{"formula": "CaMgBi", "sg": "I4/mmm", "xc": "r²SCAN+rVV10", "calculated band gap E_g [eV]": 0.00}
{"formula": "Sr7W4O19", "sg": "C2/m", "xc": "HSE", "calculated band gap E_g [eV]": 4.22}
{"formula": "PrPO4", "sg": "P21/c", "xc": "HSE", "remark": "4f levels left out", "calculated band gap E_g [eV]": 7.44}
{"formula": "AgCO2N3", "sg": "Pbcm", "xc": "HSE", "calculated band gap E_g [eV]": 3.99}
{"formula": "LaAuZn11", "sg": "C2/m", "xc": "r²SCAN", "calculated band gap E_g [eV]": 0.00}
{"formula": "SmNpN2Te", "sg": "P21/m", "xc": "HSE", "remark": "4f levels left out", "calculated band gap E_g [eV]": 0.81}
{"formula": "NaBiSn2Br8", "sg": "P2/m", "xc": "HSE", "calculated band gap E_g [eV]": 2.46}
{"formula": "chalcopyrite cadmium silicon arsenide", "measured": "band gap 1.55 eV (chalcopyrite, 298 K, direct)", "xc": "GW (G0W0 from r²SCAN)", "calculated band gap E_g [eV]": 1.49}
{"formula": "SrCu2GeP", "sg": "I4mm", "xc": "r²SCAN", "calculated band gap E_g [eV]": 0.00}
{"formula": "Na2TlHgF8", "sg": "P-1", "xc": "HSE", "calculated band gap E_g [eV]": 2.25}
{"formula": "K3LiNp2Te6", "sg": "C2/m", "xc": "HSE", "calculated band gap E_g [eV]": 1.65}
{"formula": "Ba3ZnSi3", "sg": "Imm2", "xc": "r²SCAN", "calculated band gap E_g [eV]": 0.00}
{"formula": "SrMn5As3", "sg": "Cmcm", "xc": "HSE", "calculated band gap E_g [eV]": 0.00}
{"formula": "Tl3MoF7", "sg": "Cm", "xc": "r²SCAN+U", "calculated band gap E_g [eV]": 2.66}
{"formula": "C16H19IO3S", "sg": "P-1", "xc": "HSE", "calculated band gap E_g [eV]": 3.99}
{"formula": "Li2MnSnS4", "sg": "Pc", "xc": "HSE", "calculated band gap E_g [eV]": 3.18}
{"formula": "γ′-NbCo3", "xc": "r²SCAN", "calculated band gap E_g [eV]": 0.00}
{"formula": "Ni5SiSe2", "sg": "I4/mmm", "xc": "HSE", "calculated band gap E_g [eV]": 0.00}
{"formula": "NaCO2Br", "sg": "C2/m", "xc": "HSE", "calculated band gap E_g [eV]": 5.30}
{"formula": "Ca2CoPtO6", "sg": "P-1", "xc": "r²SCAN+U", "calculated band gap E_g [eV]": 0.00}
{"formula": "Ag3(NO3)2(N3)", "sg": "Cmc21", "xc": "r²SCAN", "calculated band gap E_g [eV]": 2.45}
{"formula": "Ac3Ga5SiO14", "sg": "P3", "xc": "r²SCAN", "calculated band gap E_g [eV]": 4.06}
{"formula": "Nb3Cu4Si4", "sg": "Immm", "xc": "r²SCAN", "calculated band gap E_g [eV]": 0.00}
{"formula": "CaRhN", "sg": "P4/mmm", "xc": "HSE", "calculated band gap E_g [eV]": 0.00}